r²SCAN predicts that samarium oxide [Cmc2_1, no. 36] has a weighted surface energy of the Wulff shape of 1.24 J m⁻², a Wulff shape flatness of 1.06 and a ΔE_f (5 nm particle) of -3.538 eV per atom.

r²SCAN predicts that BaMg(CO3)2 [R-3c] has a mass per unit volume of 3.83 g cm⁻³, a formation energy ΔE_cp relative to the most competing phases of 1 meV per atom and an energy of cohesion of 5.93 eV per atom. In experiments on BaMg(CO3)2 (norsethite, R32), the density is 3.838 g/cm³ (298 K, X-ray).

ΔSCF with r²SCAN (spin-purified singlet) predicts that C-doped hBN (dopants on B sites (-1,0), (1,1) and N sites (-1,-1), (0,0)) at a lattice strain of (−1, −1)% has a photon energy of the ZPL of 3.312 eV.

r²SCAN predicts that yttrium oxysulfide [Immm, no. 71] has a formation energy from the elements of -3.4 eV per atom.

r²SCAN gives Ti4YNd3O14 [R-3m, no. 166] (remark: 4f levels left out) a calculated bandgap of 3.3 eV.

r²SCAN+rVV10 gives TlSi3As3 [Pbam, no. 55] a cell volume per atom of 24 Å^3/atom.

HSE06 predicts that Sc6WO12 [R-3] has a net spin moment of 0.0 μB/atom.

HSE06+D3 gives PtLi2Cl6 [R-3, no. 148] a formation energy from the elements of -1.3 eV per atom.